DFT results

1. monoclinic copper titanium tantalum oxide (Cu3TiTa3O11) (C2), temperature: 300: Boltzmann equation in r2SCAN+U mean phonon thermal conductivity κph at room temperature calculated using r2SCAN with a Hubbard U correction 1.88 W/mK, mean fractional phonon linewidth ⟨Γ/ω⟩ at room temperature from r²SCAN+U 3.8 %, wave-like tunneling fraction of the lattice thermal conductivity at room temperature from the Boltzmann transport equation with r2SCAN+U 40.84 %
2. monoclinic W3Si2O12 (C2/c), temperature: 300: Boltzmann equation in r2SCAN+U (remark: without scattering by spins) mean phonon thermal conductivity κph at room temperature calculated using r2SCAN with a Hubbard U correction 1.39 W/mK, lattice thermal conductivity along the least conductive direction at room temperature (BTE, r2SCAN+U) 1.19 W/mK, lattice thermal conductivity anisotropy κ_max/κ_min at room temperature (r2SCAN+U, BTE) 1.37
3. CsNiO2 (P-1), temperature: 300: Boltzmann equation in r2SCAN+U (remark: without scattering by spins) mean phonon thermal conductivity κph at room temperature calculated using r2SCAN with a Hubbard U correction 3.97 W/mK, lattice thermal conductivity along the least conductive direction at room temperature (BTE, r2SCAN+U) 0.79 W/mK, lattice thermal conductivity anisotropy κ_max/κ_min at room temperature (r2SCAN+U, BTE) 12.87
4. cubic zinc nickel oxide (ZnNi3O4) (Pm-3m), temperature: 300: Boltzmann equation in r2SCAN+U (remark: without scattering by spins) mean phonon thermal conductivity κph at room temperature calculated using r2SCAN with a Hubbard U correction 28.8 W/mK, lattice thermal conductivity along the least conductive direction at room temperature (BTE, r2SCAN+U) 28.82 W/mK, lattice thermal conductivity anisotropy κ_max/κ_min at room temperature (r2SCAN+U, BTE) 1.00
5. Sr3WO6 (P21/c), temperature: 300: Boltzmann equation in r2SCAN+U mean phonon thermal conductivity κph at room temperature calculated using r2SCAN with a Hubbard U correction 1.81 W/mK, lattice thermal conductivity along the least conductive direction at room temperature (BTE, r2SCAN+U) 1.71 W/mK, lattice thermal conductivity anisotropy κ_max/κ_min at room temperature (r2SCAN+U, BTE) 1.15, mean fractional phonon linewidth ⟨Γ/ω⟩ at room temperature from r²SCAN+U 4.6 %, wave-like tunneling fraction of the lattice thermal conductivity at room temperature from the Boltzmann transport equation with r2SCAN+U 25.11 %
6. trigonal lithium manganese aluminum fluoride (LiMnAlF6) (P321), temperature: 300: Boltzmann equation in r2SCAN+U (remark: without scattering by spins) mean phonon thermal conductivity κph at room temperature calculated using r2SCAN with a Hubbard U correction 3.00 W/mK, lattice thermal conductivity along the least conductive direction at room temperature (BTE, r2SCAN+U) 2.88 W/mK, lattice thermal conductivity anisotropy κ_max/κ_min at room temperature (r2SCAN+U, BTE) 1.11
7. rhombohedral CoAl(BO3)2 (R-3), temperature: 300: Boltzmann equation in r2SCAN+U mean phonon thermal conductivity κph at room temperature calculated using r2SCAN with a Hubbard U correction 47.4 W/mK, lattice thermal conductivity along the least conductive direction at room temperature (BTE, r2SCAN+U) 40.85 W/mK, lattice thermal conductivity anisotropy κ_max/κ_min at room temperature (r2SCAN+U, BTE) 1.24, mean relative phonon linewidth at room temperature (BTE, r2SCAN+U) 0.48 %, wave-like tunneling fraction of the lattice thermal conductivity at room temperature from the Boltzmann transport equation with r2SCAN+U 0.60 %
8. WBO3 (R-3c), temperature: 300: Boltzmann equation in r2SCAN+U (remark: without scattering by spins) mean phonon thermal conductivity κph at room temperature calculated using r2SCAN with a Hubbard U correction 35.3 W/mK, lattice thermal conductivity along the least conductive direction at room temperature (BTE, r2SCAN+U) 33.61 W/mK, lattice thermal conductivity anisotropy κ_max/κ_min at room temperature (r2SCAN+U, BTE) 1.07
9. monoclinic thallium copper oxide (TlCuO) (C2/c), temperature: 300: Boltzmann equation in r2SCAN+U mean phonon thermal conductivity κph at room temperature calculated using r2SCAN with a Hubbard U correction 0.33 W/mK, lattice thermal conductivity along the least conductive direction at room temperature (BTE, r2SCAN+U) 0.31 W/mK, lattice thermal conductivity anisotropy κ_max/κ_min at room temperature (r2SCAN+U, BTE) 1.16, mean relative phonon linewidth at room temperature (BTE, r2SCAN+U) 7.81 %, wave-like tunneling fraction of the lattice thermal conductivity at room temperature from the Boltzmann transport equation with r2SCAN+U 53.90 %
10. triclinic silver titanium oxide (Ag2TiO3) (P-1), temperature: 300: Boltzmann equation in r2SCAN+U mean phonon thermal conductivity κph at room temperature calculated using r2SCAN with a Hubbard U correction 0.85 W/mK, lattice thermal conductivity along the least conductive direction at room temperature (BTE, r2SCAN+U) 0.62 W/mK, lattice thermal conductivity anisotropy κ_max/κ_min at room temperature (r2SCAN+U, BTE) 1.73, mean relative phonon linewidth at room temperature (BTE, r2SCAN+U) 7.97 %, wave-like tunneling fraction of the lattice thermal conductivity at room temperature from the Boltzmann transport equation with r2SCAN+U 58.52 %
11. rhombohedral NiGe(BO3)2 (R-3), temperature: 300: Boltzmann equation in r2SCAN+U (remark: without scattering by spins) mean phonon thermal conductivity κph at room temperature calculated using r2SCAN with a Hubbard U correction 21.1 W/mK, lattice thermal conductivity along the least conductive direction at room temperature (BTE, r2SCAN+U) 17.05 W/mK, lattice thermal conductivity anisotropy κ_max/κ_min at room temperature (r2SCAN+U, BTE) 1.36
12. triclinic potassium sodium nickel oxide (KNaNi2O4) (P1), temperature: 300: Boltzmann equation in r2SCAN+U (remark: without scattering by spins) mean phonon thermal conductivity κph at room temperature calculated using r2SCAN with a Hubbard U correction 2.46 W/mK, lattice thermal conductivity along the least conductive direction at room temperature (BTE, r2SCAN+U) 0.78 W/mK, lattice thermal conductivity anisotropy κ_max/κ_min at room temperature (r2SCAN+U, BTE) 6.24